{"formula": "clean Pt(111) surface", "case": "HfCl4 adsorbed on a full inhibitor layer of butanal (bound by butanal → C4H7O* + ½ H2; 5.4 per nm²), less one molecule per cell,, 1.67 nm² cell", "xc": "r2SCAN+rVV10", "remark": "the reference layer relaxed to a lower form", "minimum interatomic distance between Cl of the adsorbed molecule and Pt of the substrate surface [Å]": 2.54, "closest approach of the molecule's Hf to any inhibitor O atom [Å]": 2.11, "vertical distance of the precursor's Hf above the undisturbed layer's highest heavy atom [Å]": -1.6, "net Bader charge of the adsorbed molecule [e]": 0.02}